1. GePt5Sb (P4/mmm, #123): DFT-r2SCAN E_f -0.28 eV atom⁻¹